According to r2SCAN on HSE06 geometries, the N<sub>B</sub>–N<sub>B</sub> complex in h-boron nitride (at the measured lattice, charge -1, spin 1/2, about C1 symmetry, nucleus: B with 3 N at 1.43 to 1.45 Å, 2.43 Å from the atom with the most spin) (remark: a lower, rearranged state exists) has a nuclear quadrupole coupling constant of ¹¹B of 3.60 MHz and a net spin within the atom's Voronoi cell of 0.013 electrons.
At the r2SCAN on HSE06 geometries level, the V<sub>C</sub>–B<sub>C</sub> complex in 3C-carborundum (3C polytype, charge 0, spin 1/2, about Cs symmetry, nucleus: B with 4 Si at 1.92 to 1.97 Å, part of the defect, 4.62 Å from the atom with the most spin) shows a nuclear quadrupole coupling constant of ¹¹B of 0.82 MHz and a net spin within the atom's Voronoi cell of 0.002 electrons.
At the r2SCAN on HSE06 geometries level, the H<sub>i</sub>–B<sub>Ga</sub> complex in zinc-blende gallium monoarsenide [F-43m, #216] (charge 0, spin 1/2, about C3v symmetry, nucleus: B with 1 H at 1.23 Å and 3 As at 2.12 Å, part of the defect, 3.25 Å from the atom with the most spin) shows a nuclear quadrupole coupling constant of ¹¹B of -1.36 MHz and a net spin within the atom's Voronoi cell of 0.119 electrons.
According to PBEsol on HSE06 geometries, B on Ga's site next to Cd on Ga's site in wurtzite GaN [P63mc] (charge 0, spin 1/2, about C1 symmetry, nucleus: B with 4 N at 1.61 to 1.67 Å, part of the defect, 1.61 Å from the atom with the most spin) (remark: the sign means little, as η is near 1) has a nuclear quadrupole coupling constant of ¹¹B of -0.23 MHz.
According to r2SCAN on HSE06 geometries, the B<sub>Si</sub>–Al<sub>Si</sub> complex in disilicon dinitride oxide (Si<sub>2</sub>N<sub>2</sub>O) [Cmc2<sub>1</sub>, #36] (charge 0, spin 1, about C1 symmetry, nucleus: B with 1 O at 1.44 Å and 3 N at 1.54 to 1.66 Å, part of the defect, 1.58 Å from the atom with the most spin) has a nuclear quadrupole coupling constant of ¹¹B of 0.82 MHz and a net spin within the atom's Voronoi cell of -0.026 electrons.